Simulation summary

InAlP₂(001) with a Cr₃Si overlayer was studied in r2SCAN with HSE06 band edges (remark: this method failed a lab check: a barrier's change between two contacts on one III–V crystal; this method failed a lab check: a barrier's change between two nitrides or other such compounds on Si or Ge), where its n-type barrier height equals 1.06 eV and its p-type barrier height equals 1.17 eV.
Within HSE06 with spin–orbit coupling, the Zn₀.₀₆₂₅Cd₀.₉₃₇₅Te/Cd₀.₈₁₂₅Mg₀.₁₈₇₅Te interface, (001) orientation, at the in-plane lattice constant of Cd₀.₈₁₂₅Mg₀.₁₈₇₅Te is found to have a conduction band step from Zn₀.₀₆₂₅Cd₀.₉₃₇₅Te to Cd₀.₈₁₂₅Mg₀.₁₈₇₅Te of 0.150 eV, a valence band step from Cd₀.₈₁₂₅Mg₀.₁₈₇₅Te to Zn₀.₀₆₂₅Cd₀.₉₃₇₅Te of 0.137 eV, a calculated energy gap of Zn₀.₀₆₂₅Cd₀.₉₃₇₅Te of 1.278 eV and a calculated energy gap of Cd₀.₈₁₂₅Mg₀.₁₈₇₅Te of 1.565 eV.
Within r2SCAN+rVV10, Cu3Au(111) on HfC(001) (rock salt structure) is found to have a W_sep of 2.39 J m⁻², an interfacial work of adhesion (bounded above by 2γ of the metal) of 2.39 J m⁻², a wetting angle θ of 62 degrees and a film–substrate separation of 2.27 Å.
Within a dielectric-dependent hybrid with spin–orbit coupling, KNb0.5Sb0.5O3/Y0.5Bi0.5ScO3 on SrTiO3(001) (remark: this method failed a lab check: barrier for electrons) is found to have a conduction band step from KNb₀.₅Sb₀.₅O₃ to Y₀.₅Bi₀.₅ScO₃ of 0.667 eV.
the tetragonal MoSi₂(101)/rhombohedral CaCN₂(01-12) interface was studied in r2SCAN+rVV10 (remark: this method failed a lab check: work of separation), where its W_sep equals 0.79 J m⁻².
Within r2SCAN+rVV10, the monoclinic LuNbO₄(110)/tetragonal HgCdTe₂(100) [zincblende (110)] interface is found to have a W_sep of 0.46 J m⁻², a shortest interatomic distance across the interface of 2.33 Å and an interface dipole potential of -0.87 eV.
carbon replacing silicon at the interface between TiSi(111) and Si(001) (areal density 1.12 × 10¹⁴ cm⁻²) was studied in r2SCAN (remark: another sort of site lies lower; an idealized interface; this method failed its lab check), where its n-type SBH equals 0.39 eV and its p-type Schottky barrier height equals 0.39 eV.
BeTe(001) with a NiAs overlayer was studied in r2SCAN with HSE06 band edges (remark: this method failed a lab check: a barrier's change between two contacts on one III–V crystal; this method failed a lab check: a barrier's change between two nitrides or other such compounds on Si or Ge), where its n-type barrier height equals 1.95 eV and its p-type barrier height equals 0.46 eV.